First-principles data

## Zr4Nb2CN5 [P3m1, trigonal], distant pair
r2SCAN results
remark: doubtful
pair interaction energy (negative = attractive): -0.556 eV

## Ta2Se5 [Pmmn, orthorhombic]
PBE+D3(BJ) results
lattice constant a: 4.720 Å
lattice constant b: 15.27 Å
lattice parameter c: 6.051 Å
density: 5.764 g/cm3
mean distance to the closest neighbouring atom: 2.391 Å
average spacing between adjacent layers: 6.051 Å

## β-LiAl, (110) face, film 20.2 angstroms in thickness
r2SCAN+D3(BJ) results
specific surface energy: 0.99 J/m2

## W2As3 [C2/m, monoclinic], neutral W vacancy defect (8-fold site), 30-atom simulation cell, As-rich chemical potentials
PBEsol results
ΔEf: 1.51 eV

## Pb3SSeTe [P3m1, trigonal], (11-20) face, film 4.4 angstroms in thickness
HSE06 results
electron affinity: 3.09 eV

## SnPbSi3CGe4 [Cm]
r2SCAN results
formation enthalpy: 0.31 eV per atom

## Mn2FeNi [P4mm]
MEAM (force field) results
bulk modulus K: 153 GPa

## A15 Nb3Pb, neutral Pb vacancy defect, 32 atoms per supercell
LDA results
DOS near EF (about ±0.4 eV): 1.250 states/eV per atom

## ordered In0.5Al0.5Sb [P-4m2, tetragonal], substitutional Te on the Sb site, substitution level 1/16
PBE results
calculated width of the largest electronic gap close to EF: 0.419 eV
calculated HOMO-LUMO energy gap ΔEHL: 0.000 eV

## BiSbSe2Te [R3m, rhombohedral], two-dimensional structure, 1 ML
PBE+D3(BJ) results
electron affinity: 4.64 eV

## black As, two-dimensional structure, 1 ML
rev-vdW-DF2 results
cleaving energy: 0.51 J/m2

## rock-salt PbSe [Fm-3m, cubic], (001) face, film 15.5 angstroms in thickness
PBE results
mean distance to the closest neighbouring atom: 2.972 Å
film thickness t from the outermost nuclear positions: 12.29 Å
shortest interatomic contact: 2.917 Å

## rock-salt PbTe, substitutional Bi on the Pb site, substitution level 1/16
PBEsol results
calculated width of the largest electronic gap close to EF: 0.478 eV
calculated HOMO-LUMO energy gap ΔEHL: 0.000 eV
observed: undoped PbTe (Fm-3m): band gap 0.29 eV (bulk)

## CrMn2O6 [Cmce, orthorhombic], two-dimensional structure, 1 ML
PBE+D3(BJ) results
magnetic moment per atom: 0.89 μ_B/atom

## InSb-I, (110) face, film 11.7 angstroms in thickness
revPBE results
ionization potential (IP): 4.45 eV
observed: ionisation energy 4.77 eV (single crystal, (110) face, 300 K, p-type, 5e14 cm-3, photoelectric emission)

## ε-Au3In, substitutional Cd on the In site, doped with 12.5% cadmium
revTPSS results
DOS near EF (about ±0.4 eV): 0.297 states/eV per atom